First-principles data

PBE gives a 2D form of Hf<sub>4</sub>Se<sub>3</sub>S<sub>3</sub>Te<sub>2</sub> (remark: doubtful) an electron work function of 5.1 eV.